{"formula": "gallium nitride", "case": "Ru_{i} center, total magnetization (μB): 0 for q = +2, 1 for q = +1", "xc": "HISS + one-dimensional multiphonon theory with HSE06 coupling", "remark": "one charge is never the lowest (negative U); from an extrapolated curve; other routes probably dominate; such values missed their lab check badly, and real capture can be far faster", "σn(T = 300 K) for direct multiphonon capture of an electron at a defect of charge +2 [cm²]": 2.3e-14}
{"formula": "amorphous In-Ga-Zn-O (In:Ga:Zn = 4:1:1)", "case": "O atom (neighbours In at 2.11 Å (which has 4 O), In at 2.14 Å (5 O), In at 2.29 Å (6 O), In at 2.37 Å (6 O); 2.54 Å from the defect) at an O vacancy (charge +1; the missing O was bonded to 4 In; nearest metals In at 2.2 Å, In at 2.3 Å, In at 2.5 Å, In at 2.7 Å and Ga at 3.3 Å)", "xc": "LAK on r²SCAN geometries", "remark": "a learned potential made the glass; it may ionize in a larger cell; this form is never the stable one in HSE06", "local s spin magnetization inside the PAW sphere [electrons]": 0.007, "p-electron spin moment of the atom within its PAW sphere [electrons]": 0.052}